First-principles data

clean InAs(110), reaction SbH3(g) → SbH2* + H* (dissociative adsorption; SbH2 goes to the In atom and H to the As atom) at two bonded surface atoms (bare In and bare As), 1.57 nm² cell
functional: r2SCAN+rVV10
transition-state interatomic distance of the Sb–In bond made in the reaction: 3.02 Å
transition-state interatomic distance of the H–As bond made in the reaction: 1.89 Å
TS bond length of the Sb–H bond that is cleaved: 2.21 Å
lower-bound estimate of the transition structure's imaginary frequency: 710 cm⁻¹